First-principles data

An Al atom (bonded to 3 C, and to O of the surface) of intact adsorbed Al(iBu)3 on hydroxyl-covered (0001) face of alpha-Al2O3 bearing 15.3 bridged OH groups per square nanometre (surface coverage 0.73 nm⁻²) was studied in HSE06 ΔSCF on r²SCAN+rVV10 geometries (remark: not checked against measurements), where its core-level Al 2p3/2 binding-energy shift (relative to Al bonded to 3 C in gaseous Al(iBu)3) equals -2.05 eV.